Computed values

With HSE06, we obtain for the (110) surface of Sc4HfPd5 [P4/mmm] (9.2 Å film) (remark: doubtful: it includes the strain energy of another functional's geometry) a surface energy σ of 1.3 J m⁻².